rutile tin dioxide, Nb substituting for Sn neighboring Ga substituting for Sn, charge +1, spin 1/2, about Cs symmetry, nucleus: Sn with 6 O at 2.05 to 2.09 Å, 4.85 Å from the atom with the most spin, mean of 2 alike
functional: DD-PBE0 on HSE06 geometries
remark: the isotropic part lacks core polarization
isotropic ¹¹⁹Sn hyperfine coupling constant A_iso: 12.4 MHz
¹¹⁹Sn dipolar hyperfine coupling T (A∥ = a_iso + 2T): -0.65 MHz